| Compound | Symmetry | Case | Theory | Remark | Result |
|---|---|---|---|---|---|
| tetragonal Co2PtW | I-4m2, #119 | - | HSE06 | - | magnetic moment 0.79 μ_B/atom |
| monoclinic FeNi2Pd8 | C2/m, #12 | - | PET-OMat-S (machine-learned potential) | - | ΔHf -0.04 eV/atom |
| orthorhombic BiSbSc2 | Pbcm, #57 | (010) surface, 10.8 Å film | MACE-MPA-0 (machine-learned potential) | - | surface energy 0.74 J m-2 |
| Cr4Ni | Fmmm | (001) surface, 9.9 Å film | r2SCAN | - | surface energy 3.57 J m-2 |
| trigonal BaCaLi2P2 | P-3m1, #164 | V_P^×, 54-atom cell | DD-r2SCANH | - | maximum local spin moment 0.070 μ_B |
| orthorhombic C3Hf2NTa2 | Pmmm, #47 | V_Hf^× (next to 6 C), 32-atom cell | HSEsol | - | electronic density of states near the Fermi level (within about 0.4 eV) 0.163 states/eV per atom |
| BaGaTaO5 | C2/c | - | HSE06 | - | calculated max. energy gap near EF 5.052 eV; calculated highest occupied to lowest unoccupied eigenvalue gap 5.052 eV |
| MgZrCo4 | F-43m | In substituting for Mg, 1 in 4 | r2SCAN | doubtful | total spin moment per cell 21.81 μ_B |
| Ba2Cu3O5 | Immm | (010) surface, 5.9 Å film | HSE06 | - | electronic density of states near the Fermi level (within about 0.2 eV) 0.266 states/eV per atom |
| trigonal Ag2BaSrZn2 | P-3m1, #164 | V_Ag^×, 24-atom cell | TM | - | electronic density of states near the Fermi level (within about 0.4 eV) 0.705 states/eV per atom |
| monoclinic Ag3O8P2Sc | C2/m, #12 | - | HSE12s | - | calculated bandgap 3.62 eV |
| trigonal In3SbTe2 | P-3m1, #164 | (10-10) surface, 3.7 Å film | r2SCAN | - | average nearest-neighbor distance 2.940 Å; geometric slab thickness excluding atomic radii 3.371 Å; separation of the closest pair of atoms 2.931 Å |
| cubic PdSe2 | - | Nb_Pd, 1 in 8 | HSEsol | - | electronic density of states near the Fermi level (within about 0.4 eV) 0.460 states/eV per atom |
| triclinic Bi6PSbSi4Zn4 | P1, #1 | - | SG4 | - | cell volume per atom 27.9 Å^3/atom |
| tetragonal NiPtRh2 | P4/mmm, #123 | - | PBEsol+DMFT | - | max. long-lived d moment (PM state) 0.372 μ_B; maximum short-time (τ = 0) d-shell moment 1.290 μ_B |
| rhombohedral Ge4Se2SnTe3 | R3m, #160 | (11-20) surface, 8.3 Å film | HSE12 | - | E_vac − E_VBM 4.99 eV |
| cubic GeLa2Zn | Fm-3m, #225 | Zn_La^×, 32-atom cell, from the pure elements | HSE06 | doubtful: it includes the strain energy of another functional's geometry | formation energy E_f 1.04 eV |
| monoclinic Br3ClO2Os2 | C2, #5 | - | r2SCAN+D3(BJ) | - | formation energy referenced to the Immm phases of OsOCl2 and OsOBr2 2.186 meV per atom |
| NbTe2 | P-6m2 | sheet, 3 layers | r2SCAN+D3(BJ) | - | average nearest-neighbor distance 2.796 Å; vertical distance between the top and bottom atoms 17.34 Å; average layer-to-layer distance 6.842 Å |
| MgHfNi2Bi2 | Fdd2 | neutral Hf-on-Bi antisite, 24-atom cell | r2SCAN | - | average outward displacement of the defect's nearest neighbors -0.059 Å; displacement d_max of the most displaced host atom 0.139 Å |
| tetragonal Al2LaNiRh | P4/nmm, #129 | - | PBEsol | - | lowest zone-center optical phonon frequency (negative if imaginary) 67.90 cm^-1 |
| Mo3WPt8 | Immm | - | PET-OMat-S (machine-learned potential) | - | arithmetic mean of the Voigt and Reuss shear moduli 82.87 GPa; E_VRH 225.3 GPa; maximum zone-centre phonon frequency ω_max of the modelled cell 207.9 cm^-1; formation energy referenced to the P6/mmm phases of MoPt2 and WPt2 -0.605 meV per atom; νH 0.359; polycrystalline longitudinal sound velocity 4.570 km/s |
| monoclinic Cr7MoTa4 | P2/m, #10 | far pair | HSE06 | doubtful: it includes the strain energy of another functional's geometry | pair association energy (negative favors association) -0.005 eV |
| hexagonal Co3Pd | P63/mmc, #194 | (0001) surface, 8.2 Å film | PBEsol+SOC | doubtful: it includes the strain energy of another functional's geometry | surface energy 2.27 J m-2 |
| cubic Au7Ca | Fm-3m, #225 | V_Au^× (next to 10 Au and 2 Ca), 32-atom cell, Au-rich | SevenNet-l3i5 (machine-learned potential) | - | formation energy E_f 0.35 eV |
| trigonal AuBi2Cu5Sn4 | P3m1, #156 | Sb_Bi (next to 6 Cu), 1 in 6 | PBEsol | - | electronic density of states near the Fermi level (within about 0.4 eV) 0.393 states/eV per atom |
| monoclinic Cd4Mg3S6Se | Cm, #8 | Cl_S (site 2 of 6), 1 in 12 | HSE06 | doubtful: it includes the strain energy of another functional's geometry | substitution energy E_sub 1.27 eV |
| Ta2AlC MAX phase | P63/mmc | Hg substituting for Al, 1 in 8 | r2SCAN | - | substitution energy E_sub 1.20 eV |
| Y2CI2 | P-3m1 | sheet, 3 layers | MS1 | - | E_vac − E_VBM 5.22 eV |
| CuAu-ordered CuInS2 | P-4m2 | Pd substituting for In, 1 in 8 | SOGGA | doubtful | substitution energy E_sub 1.67 eV |
| trigonal Ag2I6Te | P-31m, #162 | freestanding sheet, 2 layers | HSE06+D3 | - | calculated direct band gap 2.336 eV |
| orthorhombic Cu3O4Sr | Cmmm, #65 | Sb_Cu (site 1 of 2), 1 in 12 | r2SCAN | doubtful | substitution energy E_sub 0.14 eV |